DFT results

At the HSE06 on r2SCAN geometries level, an In atom (neighbours O at 2.03, 2.10, 2.12, 2.15 and 2.21 Å; nearest metal Ga at 2.91 Å; 3.0 Å from the defect) at an O vacancy (charge +1; the missing O was bonded to 3 In and 1 Ga; nearest metals Ga at 2.2 Å, In at 2.3 Å, In at 2.4 Å, In at 2.8 Å and In at 3.0 Å) in amorphous InGaZnO4 of low density (5.53 g/cm³) (remark: not checked against measurements; a learned potential made the glass; this method's Ga and In couplings were 30 to 70% too small in two measured radicals; the isotropic part lacks core polarization; this form is never the stable one in HSE06) shows an isotropic ¹¹⁵In hyperfine coupling of -25.4 MHz, a principal ¹¹⁵In hyperfine value (smallest in size) of -25.1 MHz, a principal ¹¹⁵In hyperfine value (middle in size) of -25.3 MHz and a principal ¹¹⁵In hyperfine value (largest in size) of -25.9 MHz.